Computed values

compound & space group & case & functional & remark & shortest Ge–As bond length, q = 0 [Å] & off-centre displacement of the Ge atom at charge 0 [Å] \\
\hline
ordered In$_{0.25}$Al$_{0.75}$As & No. 215 & germanium on the indium site (GeIn), alloy with an ordered atomic arrangement & r2SCAN & this charge state isn't settled & 2.54 & 0.00 \\